First-principles data

[GGA-PBEsol] monoclinic LuScSi2O7 [C2, #5], neutral vacancy on the O sublattice (site 2 of 4), supercell size: 33 atoms, reference: pure elements (remark: doubtful): formation energy = 6.05 eV
[GGA-PBE] tetragonal LiCuIn2Se4 [I-4, #82], neutral Cu-on-Li antisite, supercell size: 32 atoms, reference: pure elements (remark: doubtful: it includes the strain energy of another functional's geometry): formation energy = 1.94 eV
[r2SCAN+rVV10] trigonal ordered Hf0.5Zr0.5SSe [P-3m1, #164], neutral S-on-Se antisite, supercell size: 24 atoms, reference: pure elements (remark: doubtful: it includes the strain energy of another functional's geometry): formation energy = -0.51 eV
[vdW-DF-cx] rhombohedral InGaZnO4 [R3m, #160], neutral vacancy on the O sublattice (next to 1 Ga and 3 In), supercell size: 28 atoms, reference: pure elements (remark: doubtful: it includes the strain energy of another functional's geometry): formation energy = 4.71 eV
[r²SCAN] δ-HfN, neutral C interstitial defect, N-rich limit, 32-atom supercell (remark: doubtful: it includes the strain energy of another functional's geometry): formation energy = 4.83 eV
[WC] tetragonal Ge2SiN4 [I-42d, #122], neutral Li interstitial defect, supercell size: 28 atoms, reference: pure elements (remark: doubtful: it includes the strain energy of another functional's geometry): formation energy = 2.67 eV
[GGA-PBEsol] rhombohedral ordered In0.6Ga0.2Al0.2Sb [R3m, #160], neutral vacancy on the In sublattice (site 1 of 3), supercell size: 40 atoms, reference: pure elements: formation energy = 1.77 eV
[GGA-PBE] hexagonal ZrNbN2 [P-6m2, #187], neutral Zr-on-Nb antisite, supercell size: 36 atoms, reference: pure elements: formation energy = -1.15 eV